DFT results

Formula & Space group & Case & Method & Remark & Result \\
\hline
F-doped silicon oxide (SiOF) with 7 at.% F (amorphous Si$_{36}$F$_8$O$_{68}$ model) & - & one Ne atom, at one cell's lowest site, centred 2.93 Å from the nearest atom of the undisturbed glass, closest contact Ne to O 2.94 Å & rev-vdW-DF2 on r2SCAN+rVV10 geometries & not checked against measurements; the glass is a bond-switching model & solution energy (from the free gas, negative if bound) -0.09 eV \\
NiSi & Pnma & off-center N on Ni's site & PBEsol + defect scattering theory & not checked against measurements & residual resistivity in the dilute limit (averaged over directions) 26.5 μΩ cm per at.% \\
the reactant complex of the gas-phase oxidative addition Ru(PhEt) + HCl → RuH(PhEt)Cl & - & triplet; PhEt: ethylbenzene & ωB97M-V//ωB97X-D3(BJ) (ωB97X-V for some structures) & not checked against measurements & enthalpy at 298 K relative to the separated reactants -43.3 kJ/mol \\
gaseous Lu(OH) & - & name: hydroxolutetium & binary-encounter-Bethe (BEB) theory on Hartree-Fock orbitals with an ωB97M-V threshold & not checked against measurements; Hartree-Fock's electronic state may differ from DFT's & peak total electron-impact ionization cross section 6.84 Å²; electron energy at the peak of the ionization cross section 64 eV \\
F_i in amorphous InGaZnO$_4$ generated with a cooling rate of 3 K/ps & - & at a site where it rests at charge -1 as a fluoride ion, with F bonded to Zn at 1.97 Å, Zn at 2.06 Å, Fermi level at the conduction band minimum, against ½F2 & HISS & a learned potential made the glass; not checked against measurements; one site in one model & formation energy (charge -1) -3.70 eV \\
an O vacancy near the interface of amorphous Al2O3 on amorphous InGaZnO4 & - & 5.1 Å into the amorphous InGaZnO4 from interface 1, at a site bonded to 2 Ga + 2 Zn & HISS & one site in one model; one charge is only metastable; the glass itself may hold the carrier; includes a wider rearrangement of the stack; not converged with the cell's size; a lower structure may be missing; the same calculation in HSE06 missed its lab check & transition level above valence band of amorphous InGaZnO4 (+2/0) 3.86 eV \\
the gas-phase dissociative electron attachment e⁻ + SnH3Cl → SnH2Cl⁻ + H & - & - & B2GP-PLYP-D3(BJ)//ωB97X-D3(BJ) & not checked against measurements & thermochemical threshold energy at 0 K 0.54 eV \\
clean Si$_{0.5}$Ge$_{0.5}$(100)-p(2×2) surface with buckled dimers & - & recoil ejection of Si from the surface, kick along the outward normal to the Si atom, which has 3 Si-Ge bonds to the surface and lies 0.88 Å below the highest atom, 1.22 nm² cell at 0 K, one trajectory after a recoil of 6.391 eV & r2SCAN molecular dynamics & - & rise of the Si (at 8.21 fs) 0.53 Å; rise of the Si (at 17.22 fs) 1.07 Å; rise of the Si (at 25.4 fs) 1.51 Å; rise of the Si (at 36.09 fs) 2.04 Å; rise of the Si (at 49.08 fs) 2.56 Å; rise of the Si (at 66.27 fs) 3.08 Å \\
electron-attachment-induced cleavage of vapor-phase NbOCl$_2$ into neutral NbOCl and the atomic chlorine anion & - & - & PBE0-D3(BJ)//ωB97X-D3(BJ) & not checked against measurements & thermochemical threshold energy at 0 K 1.26 eV \\
amorphous Si3N4 with 4.3 NH2 and 4.3 NH per nm² & - & tetrakis(dimethylamido)hafnium adsorbed on a full inhibitor layer of HCOOH (bound by HCOOH + NH2* → CHO2* + NH3; 4.3 per nm²), less one molecule per cell,, 1.16 nm² cell & r2SCAN+rVV10 & not checked against measurements; one patch of a glass that a learned potential made; the slab has a lower form & molecular adsorption energy (negative if bound) -1.12 eV \\
gaseous SiHF2Br & - & name: bromodifluorosilane & PBE0-D3(BJ)//ωB97X-D3(BJ) & not checked against measurements & adiabatic electron affinity 0.25 eV; anion vertical detachment energy 2.57 eV \\
two-atom system of uncharged Sb and Os in free space & - & lowest electronic state found, relative to the separate atoms & scalar-relativistic ωB97M-V & not checked against measurements & interaction energy (0.9 Å apart) 480.2 eV; interaction energy (1 Å apart) 304.7 eV \\
t-Hf$_{0.5}$Zr$_{0.5}$O$_2$ (101) slab in vacuum (P42/nmc, 6 cation layers) & - & indexed on a 3.6 × 3.6 × 5.2 Å cell, Hf and Zr in alternate planes, bare, doped with 2 N for O and 1 O vacancy per 45 Å² cell, dopants in the outermost cation layer & r2SCAN on r2SCAN+rVV10 geometries & the same calculation in r2SCAN+rVV10 missed its lab check; the doped film is only metastable; the doped film is only metastable with the dopants in the middle & segregation energy from the film's middle (negative if favorable) -0.351 eV per N \\
bare Mo(110) & - & reaction BuNH2 → C4H10N* + H* (by C-H scission; BuNH2 = butylamine), 1.12 nm² cell & RPBE//r2SCAN+rVV10 & r2SCAN+rVV10 missed its lab check on barriers & activation barrier (from the adsorbed state) 0.90 eV; transition-state energy (relative to the separated reactants) 0.53 eV \\
unsupported (100) thin film of β-phase (C2/m) Ga$_2$O$_3$ with a thickness of 6 cation layers & - & indexed on a 12.2 × 3.0 × 5.8 Å cell, 2×1 cell, with 1 × (O added as a peroxide) on each face per 35 Å² cell & r2SCAN+rVV10 & not checked against measurements; the k-mesh can miss a band edge & electron affinity (from the bulk band edge, mean of both faces) 5.01 eV \\
polar Pca2₁ HfO$_2$ containing Gd on 12.5% of cation sites together with compensating O-site vacancies on 3.12% of O sites & - & (111) film at -2% biaxial strain, one quasi-random Hf28Gd4O62 cell & DFT-r2SCAN & not checked against measurements & lattice constant a 5.223 Å; lattice constant b 5.052 Å; lattice constant c 5.118 Å \\